Computed values

Sn3Ge2Si3 (P3m1)
functional: r2SCAN
formation energy: 0.18 eV per atom

BaSrCo4O8 (P-3), -1.5% uniaxial strain along [0001]
functional: PBEsol
mean transverse strain: 0.483 %

Bi2Cd4O (I4/mmm)
functional: SevenNet-0 (machine-learned potential)
remark: doubtful: it relaxed to a cell whose proportions differ from the given one's by over 8%
formation energy: -0.16 eV per atom

Zn3Cd2S3Te2 (R3m), lattice parameters set to Mg2Zn3S3Te2 values
functional: HSE06
theoretical band gap: 1.37 eV

WFe3Ni4 (I4/mmm)
functional: MACE-MPA-0 (machine-learned potential)
remark: without LO-TO splitting
highest zone-center phonon: 262 cm⁻¹

PtCoIr2 (P4mm), ↑↓↑↓ spin order
functional: PBEsol
remark: doubtful
energy relative to the parallel start: 117.9 meV per Co atom

RhGa2 (Fm-3m)
functional: r2SCAN
remark: doubtful
transverse speed of sound in a polycrystal: 1.687 km/s
elastic Debye temperature: 223.1 K

NiMnSc2 (P4/mmm)
functional: LDA
magnetic moment: 0.26 μB per atom